First-principles data

According to GGA-PBEsol, hexagonal Cu6Ga2BiSb (space group P-6m2) has a volume of 16.5 Å³/atom.